Calculated properties

tetragonal Al₃Ni₂Mo in P4/mmm by HSE03+SOC -> calculated band gap 0.0 eV
monoclinic Cd₅ZnS₄Se₂ in Cm by r2SCAN+D4 -> electron effective mass 0.14 m_e
NaClF2 in P63/mmc by evGW0@PBEsol -> calculated smallest direct gap 7.203 eV
tetragonal Zn₂SeS in P-4m2, 3:3 superlattice by vdW-DF-C09 -> volume 21 Å³/atom